Computed values

Compound & Space group & System & Functional & Average surface energy [J/m2] & Directionally averaged mean tensile surface stress f [N/m] \\
\hline
intermetallic Y₆Mg₅Bi(011) surface & Immm & Y termination above Bi and, on the other side, Mg termination above Y, Mg, Y, Mg and Y & r2SCAN & 1.02 & 1.0 \\